First-principles data

Q: What does DFT-r2SCAN give for interstitial N (Nᵢ) in diamond cubic elemental silicon (Fd-3m, cubic)?
A: The shortest N–Si separation, defect charge 0 is 1.72 Å and the shortest N–Si separation, defect charge -1 is 1.67 Å.